First-principles data

Formula; Space group; Method; Remark; Mixing energy relative to PoCl and TeCl in the C2/m structure [meV/atom]
Cl2PoTe; C2/m; rev-vdW-DF2; doubtful: it includes the strain energy of another functional's geometry; -3.492